Calculated properties

Within PBEsol, the (100) surface of TaNb7 [I4/mmm] (11.6 Å film) is found to have a DOS within ~0.2 eV of EF of 1.402 states/eV per atom.
Within vdW-DF3-opt2, a (100)-oriented film of AlAu6Pd2 (roughly 14 angstroms thick, using the ordered phase's crystallographic axes, outermost gold atoms replaced by copper) is found to have a DOS within ~0.2 eV of EF of 0.335 states/eV per atom.